La4Y2O9 [C2/m], -2.25% biaxial strain in the (001) plane by PBE -> hole mass (harmonic mean over directions) 1.610 m_e
Ga2AlPAs2 [I-4m2], -3.6% biaxial strain in the (100) plane by LDA -> hole mass (harmonic mean over directions) 0.195 m_e, energy relative to the unstrained cell 30.32 meV/atom, mean in-plane stress, positive in tension -6.355 GPa
TlZnLaMoO<sub>6</sub> [F-43m] by LDA -> hole mass (harmonic mean over directions) 1.093 m_e
YAlO<sub>3</sub> [I4/mcm] by PBE (remark: doubtful) -> hole mass (harmonic mean over directions) 2.132 m_e
Zr<sub>3</sub>Sn<sub>3</sub>N<sub>8</sub> [R3] by r2SCAN (remark: doubtful) -> hole mass (harmonic mean over directions) 3.051 m_e
Li<sub>2</sub>SnTeO<sub>6</sub> [R3] by revTPSS -> hole mass (harmonic mean over directions) 2.506 m_e
InAl2P3 [Cmc21], -1.5% biaxial strain in the (001) plane by PBE -> hole mass (harmonic mean over directions) 0.366 m_e, energy relative to the unstrained cell 5.372 meV/atom, mean in-plane stress, positive in tension -2.594 GPa
ScZnInC<sub>2</sub> [P-4m2] by PBEsol (remark: doubtful: the gap is so narrow that the bands may be inverted) -> hole mass (harmonic mean over directions) 0.348 m_e
InAlS<sub>3</sub> [R-3c] by PBE -> hole mass (harmonic mean over directions) 0.288 m_e
AlNbO<sub>4</sub> [P-4m2] by PBE (remark: doubtful) -> hole mass (harmonic mean over directions) 1.066 m_e
BaSrHf2O6 [Fm-3m] by PBE (remark: doubtful) -> hole mass (harmonic mean over directions) 1.268 m_e
Au<sub>3</sub>Cu<sub>5</sub>O<sub>4</sub> [C2] by PBEsol+U+D3(BJ) -> hole mass (harmonic mean over directions) 0.418 m_e
GeSn<sub>2</sub>N<sub>4</sub> [Pm], at 2 GPa by r2SCAN (remark: doubtful) -> hole mass (harmonic mean over directions) 1.888 m_e
BaPbZr<sub>2</sub>O<sub>6</sub> [Pmm2], +1% uniaxial strain along [001] by PBEsol -> hole mass (harmonic mean over directions) 0.714 m_e, energy relative to the unstrained cell 0.786 meV/atom, uniaxial stress, positive in tension 1.854 GPa
PbMgSeTe [P3m1] by PBEsol -> hole mass (harmonic mean over directions) 0.500 m_e
cubic RbPbBr<sub>3</sub> by PBEsol -> hole mass (harmonic mean over directions) 0.134 m_e, shear modulus (Hill average) 8.07 GPa, Young's modulus (Hill average) 21.52 GPa, elastic constant C11 52.41 GPa, elastic constant C12 6.06 GPa
Sb<sub>8</sub>Se<sub>6</sub>Te<sub>5</sub>S, 2D sheet by GLLB-SC -> hole mass (harmonic mean over directions) 0.264 m_e
CNa4PbTe [R3m] by WC -> hole mass (harmonic mean over directions) 0.723 m_e
InPS2Te2 [C2], -1% biaxial strain in the (001) plane by PBE+D3(BJ) (remark: doubtful: the gap is so narrow that the bands may be inverted) -> hole mass (harmonic mean over directions) 0.643 m_e
beta-Sn3N4 [P63/m] by mBJ (remark: doubtful) -> hole mass (harmonic mean over directions) 2.601 m_e
KNbO<sub>3</sub> [Pm-3m], -2.4% uniaxial strain along [111] by PBE (remark: doubtful) -> hole mass (harmonic mean over directions) 1.530 m_e
RbSnBr<sub>3</sub> [Pm-3m], +1% biaxial strain in the (111) plane by PBEsol (remark: doubtful: the gap is so narrow that the bands may be inverted) -> hole mass (harmonic mean over directions) 0.027 m_e
InGa<sub>2</sub>AlO<sub>6</sub> [R3] by RPBE+D3 (remark: doubtful) -> hole mass (harmonic mean over directions) 1.658 m_e
Ge<sub>3</sub>SiO<sub>8</sub> [Cmmm], +0.5% biaxial strain in the (001) plane by PBE -> hole mass (harmonic mean over directions) 1.362 m_e, energy relative to the unstrained cell 0.429 meV/atom, mean in-plane stress, positive in tension 1.751 GPa
CdZrO2Br2 [P4mm] by PBE+D3(BJ) (remark: doubtful) -> hole mass (harmonic mean over directions) 1.555 m_e
elpasolite Cs<sub>2</sub>LiLaI<sub>6</sub> by r2SCAN (remark: doubtful) -> hole mass (harmonic mean over directions) 1.042 m_e
WTe<sub>2</sub>, 2D sheet, +3% uniaxial strain along a shortest lattice vector, other dimensions held by PBEsol -> hole mass (harmonic mean over directions) 0.394 m_e, energy relative to the unstrained cell 8.598 meV/atom, uniaxial stress, positive in tension 2.541 N/m
tetragonal scheelite NaO<sub>4</sub>I, +3% biaxial strain in the (001) plane, other dimensions held by GLLB-SC (remark: doubtful) -> hole mass (harmonic mean over directions) 4.660 m_e
CdHgBr<sub>4</sub> [P-4m2] by vdW-DF -> hole mass (harmonic mean over directions) 1.161 m_e
In3AlP2As2 [Cm], +2% biaxial strain in the (001) plane by PBEsol -> hole mass (harmonic mean over directions) 0.087 m_e, energy relative to the unstrained cell 6.520 meV/atom, mean in-plane stress, positive in tension 2.040 GPa
HgZn<sub>7</sub>Se<sub>4</sub>S<sub>4</sub> [Pm] by PBEsol -> hole mass (harmonic mean over directions) 0.331 m_e
YSc2InN4 [I4/mmm], +2.25% shear strain between [110] and [001] by r2SCAN (remark: doubtful) -> hole mass (harmonic mean over directions) 0.456 m_e